Q: What does MACE-MPA-0 (machine-learned potential) give for HfPbSi2O8 in I-4m2?
A: The volume is 12 Å³/atom.

Q: What does PBEsol give for tungsten disilicide in Fm-3m?
A: The density of states within about 0.2 eV of the Fermi level is 0.724 states/eV per atom and the energy relative to the P6222 structure is 856.7 meV/atom.

Q: What does PBE+D3(BJ) give for WMoSe2Te2 in Pm?
A: The energy of formation is -0.3 eV/atom.

Task: estimate the PBE result for Ba₂ZrRuO₆ in Fm-3m (biaxially strained by -3% in the (001) plane) (remark: doubtful).
Answer: energy relative to the unstrained cell 30.53 meV/atom

Q: What does GFN1-xTB (tight binding) give for In₄NPAs₂ in Pm?
A: The volume is 24 Å³/atom.

Q: What does PET-OMat-S (machine-learned potential) give for ordered Sc₀.₅Al₀.₅N in P4/mmm (under uniaxial strain of +1% in the [100] direction) (remark: without LO-TO splitting)?
A: The top optical phonon is 633 cm-1.

Task: estimate the PBEsol result for SnSiGe₂O₈ in Imm2.
Answer: volume 10 Å³/atom

In the lab, InAs (P63mc) shows a = 4.274 Å (wurtzite). In the lab, InAs (F-43m) shows a density of 5.5 g/cm³ (solid at its melting point).
Task: estimate the PBEsol result for wurtzite InAs in P63mc.
Answer: lattice constant a 4.288 Å, lattice constant c 7.048 Å, density 5.615 g/cm³ and mean distance to the nearest neighbour 2.630 Å

Task: estimate the HSEsol result for PbZn₅Se₃Te₃ in P3m1 (remark: doubtful: the gap is so narrow that the bands may be crossed or inverted).
Answer: computed smallest direct gap 0.677 eV

Q: What does PET-OMat-S (machine-learned potential) give for RuPtIr₄Si₆ in I-42m (remark: doubtful: it relaxed to a cell whose proportions differ from the given one's by over 8%)?
A: The energy of formation is -0.4 eV/atom.

Q: What does PET-OMat-S (machine-learned potential) give for HfVO₄ in Pmc2₁ (remark: without LO-TO splitting)?
A: The top optical phonon is 938 cm-1.

Task: estimate the GFN1-xTB (tight binding) result for HfSi₅C₄Ge₂ in Pmm2 (biaxially strained by -1.6% in the (100) plane).
Answer: density of states within about 0.4 eV of the Fermi level 0.118 states/eV per atom